{"formula": "bare (111) surface of cubic bixbyite In₂O₃", "case": "surface In atom (bonded to 5 O, and to Cl of the adsorbate; 0.8 Å below the adsorbate-free surface's top heavy atom; one of 2 alike) beside reacted SiHCl3 (split into Cl2HSi (on O) and Cl (on In)), coverage 0.56 per nm²", "xc": "r2SCAN on r2SCAN+rVV10 geometries", "remark": "other products may be lower", "Q_Bader of In (ground state) [e]": 1.90, "QTAIM charge of In in the presence of the core hole, including the hole's charge [e]": 2.31, "initial-state ΔBE(In 3d5/2) range across like atoms (max − min) [eV]": 0.25}